According to r2SCAN+rVV10, the reaction Zn* + 2 F* + 2 PEt3(g) → Zn vacancy + ZnF2(PEt3)2(g) at a top Zn atom (originally bonded to 4 F and 1 O) on F-terminated wurtzite ZnO(10-10) with 11.9 F/nm² (1.34 nm² cell) (remark: not checked against measurements; the surface is metastable, as it has a lower form) has a total reaction energy per atom removed of 0.36 eV.
At the transition-state theory on r2SCAN+rVV10 level, the etch step CHF3(g) → CHF2 (on 1 S) + F (on 2 Mo) (CHF3 breaking its C-F bond) on monolayer MoS2, with one top S in 16 missing (1.40 nm² cell) (remark: not checked against measurements) shows a log10(rate/s⁻¹) per free site, from the gas at 1 Torr and 25 °C of -19.4, a log10(rate/s⁻¹) per free site, from the gas at 1 Torr and 250 °C of -9.9, a log10(rate/s⁻¹) per free site, from the gas at 1 Torr and 600 °C of -4.6, a lg(k/s⁻¹) at 25 °C, reactant already adsorbed of -12.8 and a lg(k/s⁻¹) at 250 °C, reactant already adsorbed of -2.0.
At the PBEsol on r2SCAN geometries level, the coherent twin boundary on (112) in Mo (Im-3m) (under 3% compressive strain along the plane's normal, counting the work against that constant stress) (remark: not checked against measurements) shows a fault energy per unit area of 683 mJ/m².
At the transition-state theory on r2SCAN+rVV10 level, a single Cu adatom at an A step (with a square microfacet) of Ir(111) (remark: this method missed its lab check on barriers) shows a step-down hop rate per path at 25 °C of 2.2e+08 s⁻¹, a step-down hop rate per path at 100 °C of 1.4e+09 s⁻¹, a step-down hop rate per path at 250 °C of 1.2e+10 s⁻¹ and a step-down hop rate per path at 400 °C of 3.7e+10 s⁻¹.